Computed values

With binary-encounter-Bethe (BEB) theory on Hartree-Fock orbitals with an ωB97M-V threshold, we obtain for gaseous Ga(acac)2 (name: bis(acetylacetonato)gallium) (remark: this method missed its lab check) a peak total electron-impact ionization cross section of 30.2 Å². With HSE06-D3(BJ)//r²SCAN+rVV10, we obtain for the reaction O-SiHCl2* + N2O → O-SiCl2(OH)* + N2 (oxidant's insertion; following O-H* + SiHCl3 → O-SiHCl2* + HCl; the grafted Si is bonded to one O of the surface) on α-cristobalite SiO2(101) surface with 4.9 single silanol groups/nm² (1.63 nm² cell) (remark: not checked against measurements) an adsorption energy before reaction (negative if bound) of -0.27 eV, a reaction energy (from the separated reactants to the separated products) of -3.92 eV, a reaction energy (from the separated reactants to the separated products, at the best site found) of -4.28 eV, a reaction energy (from the separated reactants to the adsorbed products, before desorption) of -4.05 eV and a desorption energy of the gaseous product of 0.13 eV. With HSE06 on r²SCAN geometries, we obtain for an O atom (bonded to 4 In; 3.87 Å from the defect) at interstitial H (charge -1; as a hydroxyl; nearest metals In at 2.6 Å, In at 2.7 Å, In at 2.8 Å, In at 3.5 Å and In at 3.6 Å) in amorphous In2O3 (remark: such values missed their lab check; a learned potential made the glass; the structure isn't a minimum in HSE06; it may ionize in a larger cell; metals trap two of the electrons, and in HSE06 such forms are almost never as stable as charge +1; includes a lasting rearrangement of the glass) a quadrupole coupling C_Q of ¹⁷O of 2.65 MHz. Calculations on antipolar orthorhombic (Pbca) ZrO2 doped with 6.25 cat.% Ca, charge-compensated by oxygen vacancies on 3.12% of the O sites (clamped to the polar phase's (001) plane at 0% biaxial strain, in its own lowest orientation, one quasi-random Zr30Ca2O62 cell) with DFT (PBEsol) (remark: not checked against measurements) yield a shortest edge of the pseudocubic cell of 5.079 Å, a middle edge of the pseudocubic cell of 5.112 Å and a longest edge of the pseudocubic cell of 5.206 Å.